- Sc2LuLaO6 (#146): GGA-PBEsol formation energy -3.52 eV per atom